Computed values

At the DFT (r2SCAN) level, the beryllium sulfide BeS (space group R3m) shows an average on-site IFC (Be) of 150 N/m and an average on-site IFC (S) of 197 N/m. At the DFT (r2SCAN) level, Na₅Er₄Si₄O₁₆F (space group I-4) shows an average on-site IFC (Na) of 49 N/m, an average on-site IFC (Er) of 255 N/m, an average on-site IFC (Si) of 766 N/m, an average on-site IFC (O) of 283 N/m and an average on-site IFC (F) of 91 N/m. According to DFT (r2SCAN), Y₂SiO₄(CO₃) (space group P-1) has an average on-site IFC (Y) of 226 N/m, an average on-site IFC (Si) of 734 N/m, an average on-site IFC (C) of 896 N/m and an average on-site IFC (O) of 336 N/m. At the r2SCAN+rVV10 level, Cu₃TaTe₃Se (space group R3m) shows an average on-site IFC (Cu) of 79 N/m, an average on-site IFC (Ta) of 305 N/m, an average on-site IFC (Te) of 144 N/m and an average on-site IFC (Se) of 147 N/m. According to r2SCAN+rVV10, the calcium yttrium silver selenide Ca₂YAgSe₄ (space group P2/m) has an average on-site IFC (Ag) of 15 N/m, an average on-site IFC (Ca) of 81 N/m, an average on-site IFC (Y) of 108 N/m and an average on-site IFC (Se) of 87 N/m. At the DFT (r2SCAN) level, the strontium zirconium nitride SrZr₄N₆ (space group Cmcm) shows an average on-site IFC (Sr) of 142 N/m, an average on-site IFC (Zr) of 290 N/m and an average on-site IFC (N) of 201 N/m. According to DFT (r2SCAN), HfFeRhAl (space group F-43m) has an average on-site IFC (Hf) of 249 N/m, an average on-site IFC (Fe) of 165 N/m, an average on-site IFC (Rh) of 214 N/m and an average on-site IFC (Al) of 138 N/m. According to DFT (r2SCAN), NiGaV3Se8 (space group R3m) has an average on-site IFC (Ni) of 104 N/m, an average on-site IFC (Ga) of 145 N/m, an average on-site IFC (V) of 152 N/m and an average on-site IFC (Se) of 125 N/m. At the r2SCAN+rVV10 level, Au2InSbSe4 (space group P1) shows an average on-site IFC (Au) of 101 N/m, an average on-site IFC (In) of 126 N/m, an average on-site IFC (Sb) of 100 N/m and an average on-site IFC (Se) of 119 N/m. At the DFT (r2SCAN) level, Ce₂RhIn₈ intermetallic (space group P4/mmm) shows an average on-site IFC (Ce) of 124 N/m, an average on-site IFC (Rh) of 125 N/m and an average on-site IFC (In) of 75 N/m. According to DFT (r2SCAN), NaMg3Al6Si6O18(BO3)3(OH)4 (space group R3m) has an average on-site IFC (O) of 381 N/m. According to r2SCAN+rVV10, BaSrAgBi intermetallic (space group F-43m) has an average on-site IFC (Ba) of 56 N/m, an average on-site IFC (Sr) of 42 N/m, an average on-site IFC (Ag) of 16 N/m and an average on-site IFC (Bi) of 59 N/m.